Computed values

According to r2SCAN+U fit to orders, Mn3Ni2O8 in P6_3mc (transition: Néel) has a mean-field T_N from exchange constants fitted to magnetic orderings of 208 K, a Weiss temperature θ from a fit to spin-configuration energies of -31 K, a magnon bandwidth W from a fit to the energies of magnetic configurations of 74 meV and a magnon velocity from energy mapping of 3.9 km/s.